DFT results

| formula | symmetry | system | functional | remark | result |
|---|---|---|---|---|---|
| nickel ferrite (100) [spinel (110)] covered by niobium(110) | - | - | r2SCAN+rVV10 | this method failed a lab check: work of separation | ideal work of separation 3.73 J/m² |
| wurtzite-derived Zn2PN3 | - | - | r2SCAN | - | volume per atom 10.4 Å³/atom |
| lanthanum oxybromide/WSi2N4 van der Waals heterostructure | - | - | r2SCAN+rVV10 with HSE06 band edges | - | conduction-band offset (LaOBr minus WSi2N4) 0.568 eV |
| I41/amd Sn(100) on P6/mmm NdGa2(10-12), fit 4 | - | - | r2SCAN+rVV10 | - | ideal work of separation 1.80 J/m²; shortest film–substrate distance 2.71 Å; ΔΦ (Sn relative to NdGa2) 1.35 eV |
| strontium metatantalate (100)/NdRhO3(001) heterointerface | - | - | r2SCAN+rVV10 with HSE06 band edges | 4f levels left out | valence-band offset (SrTa2O6 minus NdRhO3) -1.99 eV; conduction-band offset (SrTa2O6 minus NdRhO3) 0.553 eV |
| monoclinic alumina(100)/copper(I) bromide (100) heterointerface | - | - | r2SCAN+rVV10 with HSE06 band edges | - | valence-band offset (Al2O3 minus CuBr) -2.51 eV; conduction-band offset (Al2O3 minus CuBr) 1.94 eV |
| Au3 Pd7 | C2/m, #12 | - | r2SCAN | - | adhesion energy per unit area on MgO(001) from r2SCAN DFT 1.13 J/m² |
| fluorite-structured thorium dioxide (111)–molybdenum(110) interface | - | - | r2SCAN+rVV10 with HSE06 band edges | - | electron barrier height 1.95 eV |
| F-43m CdSe(110) on Fm-3m CsH(110), fit 3 | - | - | r2SCAN+rVV10 with HSE06 band edges | - | valence-band offset (CdSe minus CsH) 0.460 eV; conduction-band offset (CdSe minus CsH) -1.37 eV |
| Au(001) on LaAlO3(11−20) (rhombohedral perovskite structure) | - | - | r2SCAN+rVV10 with HSE06 band edges | - | electron barrier height 1.91 eV |
| In2 Sc5 Si1 | I4/mcm, #140 | - | r2SCAN | - | first-step mass gain due to Al uptake 14.9 % |
| P63/mmc C(0001) on Fm-3m CaF2(111) | - | - | r2SCAN+rVV10 with HSE06 band edges | this method failed a lab check: a barrier's change between two metals on one substrate | electron barrier height 4.38 eV; hole barrier height 5.11 eV |
| zirconium germanate (001) covered by rhombohedral indium monoselenide (0001) | - | - | r2SCAN+rVV10 | - | ideal work of separation 0.292 J/m²; shortest film–substrate distance 3.19 Å; potential step due to the interface dipole -0.0406 eV |
| MoxW1−xS2 (x = 0.75)/tin diselenide van der Waals heterostructure | - | - | r2SCAN+rVV10 | - | adhesion energy 15.1 meV/Å^2; separation between the two sheets 3.45 Å; interface dipole barrier 0.0275 eV |
| Ca3AlAs3 | Pnma | - | HSE06 | - | valence band complexity factor N_v*K* from HSE06 0.8; m_h* in the lightest direction (HSE06) 0.43 m0; largest principal hole effective mass (HSE06) 1.17 m0; minimum same-k energy spacing between the topmost valence band and the next near the valence band maximum in HSE06 0.12 eV; assured p-type complexity factor at the HSE06 level 0.8; assured m*_DOS,h (HSE06) 0.52 m0 |
| Cu1 Ge2 Zr1 | P4/nmm, #129 | partner: Zn(0001), face: (1 1 0) | r2SCAN+rVV10 | - | r2SCAN+rVV10 work of adhesion W_ad with Zn(0001) 1.86 J/m²; W_ad/W_coh with Zn(0001) (r²SCAN+rVV10) 1.564 |
| Bi2Te2S/molybdenum trioxide van der Waals heterostructure | - | - | r2SCAN+rVV10 | unreliable, as it has next to no gap | adhesion energy 12.1 meV/Å^2; separation between the two sheets 3.11 Å |
| HfW on amorphous ZrO2 | - | - | r2SCAN with HSE06 band edges | a learned potential made the glass; doubtful | hole barrier height 4.21 eV |
| potassium chloride (100)/Bi2GeTe4(0001) heterointerface | - | - | r2SCAN+rVV10 with HSE06 band edges | - | valence-band offset (KCl minus Bi2GeTe4) -2.27 eV; conduction-band offset (KCl minus Bi2GeTe4) 3.98 eV |
| monoclinic zirconia(110) covered by niobium(110), lattice match 2 | - | - | r2SCAN+rVV10 | this method failed a lab check: work of separation | ideal work of separation 2.07 J/m² |
| a-HfSiO4 covered by beryllium | - | - | r2SCAN with HSE06 band edges | a learned potential made the glass; doubtful | hole barrier height 4.86 eV |
| AlGaAs2(001) [zincblende (100)] covered by platinum monogermanide (001) | - | - | r2SCAN+rVV10 | - | shortest film–substrate distance 2.44 Å; potential step due to the interface dipole 0.283 eV |
| dysprosium oxide (110)/tetragonal hafnium oxide (100) heterointerface | - | - | r2SCAN+rVV10 with HSE06 band edges | 4f levels left out | valence-band offset (Dy2O3 minus HfO2) -0.101 eV; conduction-band offset (Dy2O3 minus HfO2) -0.914 eV |
| Pm-3m Pd3Sn(100) on Fm-3m SrO(100) | - | - | r2SCAN+rVV10 | - | shortest film–substrate distance 2.33 Å; potential step due to the interface dipole 2.45 eV |